| crystal | symmetry | case | theory | remark | result | measured |
|---|---|---|---|---|---|---|
| CoNiB2 | Amm2 | (010) surface, 7.3 Å film | LDA | - | density of states within about 0.2 eV of the Fermi energy 0.604 states/eV per atom | - |
| SnZrS4 | P2/m | - | PBE+D3(BJ) | - | formation energy -1.05 eV/atom | - |
| InBiMnTe4 | R3m | 2D sheet, 2-layer-thick film | PBE+D3(BJ) | - | total magnetic moment per atom 0.69 μ_B/atom | - |
| pyrite-type CdS2(001) slab | - | 9.4 Å thick film | PBE+rVV10L | - | electron affinity 3.88 eV | - |
| SnSSe | P3m1 | As substituting for Se (site 2 of 3), 1 in 12 | PET-OMat-S+D3(BJ) (machine-learned potential) | - | substitution energy E_sub 1.46 eV | - |
| NbTaLi2O6 | R3 | neutral Nb on the Ta site, relative to the pure elements, supercell of 40 atoms | MACE-MPA-0+D3(BJ) (machine-learned potential) | - | formation enthalpy 1.26 eV | - |
| ZrHfS2TeSe | - | 2D sheet | PBE | - | formation energy -1.32 eV/atom | - |
| AlGa4InN6 | P3m1 | - | PBE | - | a 3.259 Å; c 16.01 Å | - |
| Ga3Nb3N8 | Pm | Zn substituting for Ga (site 2 of 3), 1 in 6 | PW91 | - | theoretical width of the largest electronic gap close to E_F 1.459 eV; theoretical E_gap (HOMO-LUMO) 0.000 eV | - |
| Cd3S2Se | Cm | neutral Se vacancy (site 1 of 2), 36-atom cell, from the pure elements | r2SCAN | doubtful: it includes the strain energy of another functional's geometry | formation enthalpy 2.62 eV | - |
| Al6NbTi | C2/m | Ge replacing Al (next to 8 Al, 1 Nb and 3 Ti), 1 in every 18 substituted | r2SCAN | - | a 9.374 Å; lattice constant b 3.824 Å; c 7.653 Å; average distance from the dopant site to its 12 nearest neighbors 2.825 Å; relative change in volume per atom -0.376 % | - |
| Sc2CN(110) slab | P4/mmm | 11.5 Å thick film | PBEsol | - | density of states within about 0.2 eV of the Fermi energy 0.512 states/eV per atom | - |
| copper(I) iodide | P3m1 | 2D sheet, 4-layer-thick film | PET-MAD-S 1.6+D3(BJ) (machine-learned potential) | - | cleavage energy 0.32 J m⁻² | - |
| CdPb4STe4 | Cm | - | HSE06@PBE | - | theoretical width of the largest electronic gap close to E_F 0.881 eV; theoretical E_gap (HOMO-LUMO) 0.881 eV | - |
| In2NP | P3m1 | (11-20) surface, 7.8 Å film | PW91 | - | theoretical minimum direct energy gap 0.663 eV | - |
| cobalt disilicide | - | film, in (110) orientation,, around 8 angstroms thick, outermost silicon swapped out for copper | PBEsol | - | work function 4.72 eV | - |
| hexagonal tungsten disilicide(0001) slab | - | 11.1 Å thick film | PET-OMat-S (machine-learned potential) | - | surface energy 1.62 J m⁻² | - |
| Zr2HfN3 | P-6m2 | W replacing Hf, dopant: W, 25% | PBE | - | density of states within about 0.4 eV of the Fermi energy 0.302 states/eV per atom | - |
| WMoSSe3 | P3m1 | neutral Se vacancy (site 1 of 3), 24-atom cell | HSE06 | - | theoretical width of the largest electronic gap close to E_F 0.757 eV; theoretical E_gap (HOMO-LUMO) 0.757 eV | - |
| Rb6PAs | P-6m2 | - | PBE | - | density of states within about 0.4 eV of the Fermi energy 0.144 states/eV per atom | - |
| tellurium dioxide | - | film, in (001) orientation,, ca. 9 Å thick | HSE06@PBE | - | electron affinity 2.49 eV | - |
| NbTa2C3(10-10) slab | P-3m1 | 13.7 Å thick film | PET-OMat-S (machine-learned potential) | - | surface energy 3.05 J m⁻² | - |
| W3Fe | Fm-3m | - | MACE-MPA-0 (machine-learned potential) | - | formation energy 0.16 eV/atom | - |
| SnSiO4 | Pmn21 | (100) surface, 4.5 Å film | PBE | - | surface energy 1.36 J m⁻² | - |
| MoNbSe4 | P-6m2 | Sb replacing Se (next to 3 Mo), dopant: Sb, 25% | rev-vdW-DF2 | - | a 3.400 Å; average distance from the dopant site to its 3 nearest neighbors 2.827 Å; relative change in volume per atom 1.609 % | - |
| bismuth telluride | R-3m | - | PBE+D3(BJ) | - | a 4.386 Å; c 30.29 Å | a = 4.38, c = 30.57 Å |
| Cu2CoS4 | Imma | - | LDA | - | density of states within about 0.4 eV of the Fermi energy 0.704 states/eV per atom | - |
| Al2In3As2Sb3(11-20) slab | R3m | 6.7 Å thick film | revPBE+D3(BJ) | - | electron affinity 4.26 eV | - |
| orthorhombic platinum silicide(100) slab | Pnma | 5.6 Å thick film | optB88-vdW | - | work function 5.35 eV | PtSi (Pnma): work function 5.4 eV (approximate mid-value of reported values) |
| HfSSe | P-6m2 | neutral S self-interstitial, relative to the pure elements, supercell of 24 atoms | PBE | doubtful: it includes the strain energy of another functional's geometry | formation enthalpy 0.40 eV | - |
| Ni2GeSi | Pmm2 | (110) surface, 6.9 Å film | PBE | - | surface energy 0.79 J m⁻² | - |
| Ge3Si3N8 | R3 | neutral vacancy on the N sublattice (next to 1 Ge and 2 Si), 28-atom supercell | PBE+D3 | - | total magnetization of the cell 1 Bohr magnetons; largest single-site spin moment (m_max) 0.364 Bohr magnetons | - |